Computed values

baddeleyite (ZrO2), germanium-on-zirconium substitution, neutral, averaged over directions by PBEsol (partly with r²SCAN force constants) + T-matrix and Boltzmann transport (remark: the same calculation in r2SCAN missed its lab check; the host's anharmonic force constants fit less well than usual) => κL at room temperature with 1 × 10¹⁷ defects/cm³ 10.7 W/m-K, lattice thermal conductivity at room temperature for a defect concentration of 1 × 10¹⁸ cm⁻³ 10.7 W/m-K, κ_lat(300 K) at a defect concentration of 1×10¹⁹ cm⁻³ 10.6 W/m-K, lattice contribution to the thermal conductivity at room temperature with 1 × 10²⁰ defects per cm³ 9.77 W/m-K, phononic thermal conductivity at room temperature with 1 × 10²¹ defects per cubic centimetre 6.54 W/m-K
amorphous gallium-zinc oxide (1:2 Ga:Zn), Ga atom (neighbours O at 1.90, 1.91, 1.97 and 2.08 Å; H at 1.59 Å; nearest metal Ga at 2.90 Å; 1.59 Å from the defect) at an O vacancy holding two H (charge +2; as one H on metal and a hydroxyl; the missing O was bonded to 2 Ga and 1 Zn; nearest metals Ga at 1.9 Å, Ga at 1.9 Å, Ga at 2.9 Å, Zn at 3.0 Å and Zn at 3.3 Å) by HSE06 ΔSCF on r²SCAN geometries (remark: not checked against measurements; a learned potential made the glass; without the cell's charged background, about 0.2 eV higher per unit of positive charge) => core-electron binding energy shift ΔCEBE of Ga 2p from the Ga mean in the defect-free film 0.09 eV